Simulation summary

At the DFT (PBE) level, In6Ga2Te3Se5 in Pm (remark: doubtful: the gap is so narrow that the bands may be inverted) shows an average electron effective mass of 0.07 m_0.
According to DFT (LDA), PbCdS2O6 in Pm (+3% uniaxial strain parallel to [001]) has a computed min. direct gap of 3.438 eV.
According to DFT (PBEsol), SrFeCO2 in P4/mmm (-4.5% uniaxial strain parallel to [001]) (remark: doubtful) has a strain energy of 33.61 meV/atom.
At the revPBE level, SnCO4 in I-4 shows an atomic volume of 13 Å³/atom.
According to PET-OMat-S (machine-learned potential), CsOs2S6 (cesium osmium sulfide) in Fd-3m has an atomic volume of 25 Å³/atom.
According to DFT (PBE), HfRhGe (hafnium rhodium germanide) in P-62m has an average DOS within approximately ±0.2 eV of the Fermi level of 0.641 states/eV per atom.
According to HSE06@PBE, BaSrHf2O6 (barium strontium hafnium oxide) in P4/mmm (+2% biaxial strain parallel to (001)) has a computed min. direct gap of 5.532 eV.
According to DFT (PBE), BaSnSO6 in F-43m has an atomic volume of 13 Å³/atom.